Calculated properties

1. AuSe2 (P21/m): DFT-HSE06 E_form -0.04 eV per atom
2. Na2CdIn (F-43m): DFT-r2SCAN ρ 4.72 g/cm3, energy relative to competing phases 1 meV per atom, cohesion energy 1.60 eV per atom, electronic density of states at the Fermi level N(EF) 0.35 per eV per atom